Computed values

MnO₂ (P6₃mc) | r²SCAN+U+rVV10 | energy above the ground-state hull: 72 meV atom⁻¹ | crystal density: 4.61 g/cm^3; vs experiment: MnO2 (pyrolusite, P42/mnm): density = 5 g/cm³ (specific gravity)
Zr₅NiSb₃ (P6₃/mcm) | r²SCAN | CIELAB lightness L*: 75 | CIE a*: 1 | b* value: 4 | chroma C*: 4
MnCoRuSb (F4̄3m) | r²SCAN | plasma energy ħω_p: 4.24 eV | RMS Fermi velocity: 5.58 ×10⁵ m/s | ρλ: 16.9 ×10⁻¹⁶ Ω m² | current spin polarization: 97 %
BaPdTe (I4₁md) | r²SCAN+rVV10 | energy separation between the two highest valence bands: 0.36 eV
RbPuI₆ (C2/m) | r²SCAN+rVV10 | calculated band gap: 0.00 eV
SrCa₄Zn₅ (P4/mmm) | r²SCAN | g(E_F): 0.61 per eV per atom
TaCoAs (Pnma) | r²SCAN | magnitude of m_s(Co) with SOC: 0.80 Bohr magnetons | total spin magnetization with SOC: 0.79 μB per formula unit
Ba₃AlF₉ (Pnma) | r²SCAN shifted to the HSE06 gap | absorption threshold for vertical transitions at α = 1 μm⁻¹: 9.35 eV | calculated absorption onset energy minus bandgap: 0.40 eV | absorption threshold for vertical transitions at α = 10 μm⁻¹: 10.15 eV | direct contribution to the absorption coefficient at 589 nm: 0.00 per μm | ideal solar cell efficiency for a 0.5 μm thick absorber with direct absorption only: 0.0 %